In4GaSb2As3 (Cm) by r²SCAN => formation energy from the elements -0.32 eV atom⁻¹
Hf6Zn4CdSi (Cmmm) by HSE => average volume per atom 18.4 Å³ per atom
B4Al3NAs6 (R3m) by PET-OMat-S (machine-learned potential) => formation energy from the elements 0.18 eV atom⁻¹
C14H24Pb2 (C2/m) by rVV10 (remark: without LO-TO splitting) => maximum zone-center phonon frequency (no LO-TO splitting) 3114 cm^-1
PtBr3 (P321) by LDA => average DOS within approximately ±0.4 eV of the Fermi level 0.594 states/eV per atom
Ti6Ge2Pt (P-62m) by GGA-PBEsol (remark: without LO-TO splitting) => maximum zone-center phonon frequency (no LO-TO splitting) 304 cm^-1
InPbBi (Cm) by r²SCAN => incompressibility 40 GPa
BaVO3 (Pm-3m) by mBEEF => R(589 nm) 18.41 %, index of refraction n for 589 nm light 2.497, extinction coefficient at 589 nm 0.108, index of refraction n for 193 nm light 1.853, extinction coefficient at 193 nm 0.996
Nb6CoRh (Pm-3) by SCAN => average DOS within approximately ±0.2 eV of the Fermi level 0.662 states/eV per atom
ZrTi5AlAs2 (Amm2), on the lattice of Hf5ZrAlAs2 by GGA-PBEsol => average DOS within approximately ±0.2 eV of the Fermi level 0.536 states/eV per atom
Am2O2BrCl (P4mm), +1% biaxial strain in the (100) plane by GGA-PBEsol => average volume per atom 18.5 Å³ per atom
B2 TiCo by LDA => magnetic moment 0.00 μB per atom